DFT results

When an orthorhombic Ru₃TiP₂(010) slab in Pmc2₁, #26 (slab thickness = 6.8 Å) is calculated with r2SCAN, the surface energy is 2.33 J/m2.

We ran PBEsol on a cubic Al₂NiRh(110) slab in Fm-3m, #225 (slab thickness = 12.4 Å) and found that its surface energy is 1.72 J/m2.

When the (10-10) surface of Pt2NiAl4 in R-3m (6.0 Å film) is calculated with r2SCAN+rVV10, the surface energy is 2.01 J/m2.

We ran PET-OMat-S (machine-learned potential) on an orthorhombic InAgS₂(100) slab in Pmn2₁, #31 (slab thickness = 8.2 Å) and found that its surface energy is 0.23 J/m2.

We ran HSE06 on an orthorhombic Ga₃NPSb(100) slab in Imm2, #44 (slab thickness = 5.5 Å) (remark: doubtful: it includes the strain energy of another functional's geometry) and found that its surface energy is 0.59 J/m2.

When an orthorhombic Sn₂HfSiO₈(010) slab in Immm, #71 (slab thickness = 9.8 Å) is calculated with r2SCAN, the surface energy is 1.15 J/m2.

When the (100) surface of Zn2GaNO2 in Cmc21 (14.4 Å film) is calculated with LDA (remark: doubtful: it includes the strain energy of another functional's geometry), the surface energy is 1.00 J/m2.

When an orthorhombic Pt₂FeV(001) slab in Pmmn, #59 (slab thickness = 9.4 Å) is calculated with PBEsol (remark: doubtful), the surface energy is 2.25 J/m2.

When an orthorhombic VLiF₄(010) slab in Cmmm, #65 (slab thickness = 10.0 Å) is calculated with PBEsol, the surface energy is 0.10 J/m2.

When a tetragonal FeSrBa₂O₆(100) slab in I4/m, #87 (slab thickness = 8.8 Å) is calculated with PBEsol, the surface energy is 0.97 J/m2.

We ran PBEsol on the (10-10) surface of NiPbF6 in R-3 (4.5 Å film) and found that its surface energy is 0.32 J/m2.

We ran SOGGA on an orthorhombic Y₃GeTe₂(100) slab in Immm, #71 (slab thickness = 4.2 Å) (remark: doubtful: it includes the strain energy of another functional's geometry) and found that its surface energy is 1.01 J/m2.

We ran MACE-MPA-0 (machine-learned potential) on a tetragonal SnIrCa(100) slab in P4/nmm, #129 (slab thickness = 4.4 Å) and found that its surface energy is 0.78 J/m2.

When a tetragonal KCsS(100) slab in P4/nmm, #129 (slab thickness = 10.1 Å) is calculated with r2SCAN, the surface energy is 0.25 J/m2.

We ran PET-MAD-S 1.6 (machine-learned potential) on the (10-11) surface of ZrTi6Sb6 in P6/mmm (4.3 Å film) and found that its surface energy is 1.05 J/m2.

We ran PBEsol on a L12 Rh₃Sc(311) slab (slab thickness = 7.0 Å) and found that its surface energy is 2.46 J/m2.

We ran HSE06 on a tetragonal GaGe₂Sb(110) slab in I-42d, #122 (slab thickness = 6.3 Å) (remark: doubtful: it includes the strain energy of another functional's geometry) and found that its surface energy is 0.73 J/m2.

We ran PET-OMat-S (machine-learned potential) on an orthorhombic NbK₃Se₂Te₂(110) slab in Fmm2, #42 (slab thickness = 20.2 Å) and found that its surface energy is 0.15 J/m2.

When a tetragonal Ni₃PdCo₃(100) slab in I4mm, #107 (slab thickness = 6.3 Å) is calculated with EAM (force field), the surface energy is 2.06 J/m2.

When a trigonal Sn₃Ge₄C(11-20) slab in P3m1, #156 (slab thickness = 6.1 Å) is calculated with WC (remark: doubtful: it includes the strain energy of another functional's geometry), the surface energy is 0.50 J/m2.

We ran PBEsol on a hexagonal Al₂Zr₆P(10-10) slab in P-62m, #189 (slab thickness = 13.0 Å) and found that its surface energy is 1.96 J/m2.

When the (10-10) surface of LaPd2Ga in P63/mmc (7.6 Å film) is calculated with PBEsol, the surface energy is 1.52 J/m2.

We ran optB88-vdW on the (11-20) surface of La2RuSi in R3m (10.4 Å film) (remark: doubtful: it includes the strain energy of another functional's geometry) and found that its surface energy is 1.12 J/m2.

When a tetragonal WGaInO₆(100) slab in P-42₁m, #113 (slab thickness = 7.0 Å) is calculated with PET-OMat-S (machine-learned potential), the surface energy is 0.92 J/m2.